Calculated properties

| Formula | Symmetry | Theory | Result |
|---|---|---|---|
| NbScGe | P4/nmm, no. 129 | r2SCAN meta-GGA | crystal density 6.13 g/cc; energy relative to the most stable decomposition products -28 meV per atom; cohesion energy 5.49 eV/atom; DOS at E_F 0.45 per eV per atom |
| Y4CI5 | C2/m | optB86b-vdW | crystal density 5.54 g/cc; energy relative to the most stable decomposition products -20 meV per atom; DOS at E_F 0.46 per eV per atom |
| Nb2NiO6 | P42/mnm, no. 136 | r2SCAN meta-GGA | crystal density 5.58 g/cc; energy relative to the most stable decomposition products 29 meV per atom; cohesion energy 6.36 eV/atom |
| In2Pd5 | Ibam, no. 72 | r2SCAN meta-GGA | crystal density 10.79 g/cc; energy relative to the most stable decomposition products 51 meV per atom; cohesion energy 4.09 eV/atom; DOS at E_F 0.36 per eV per atom |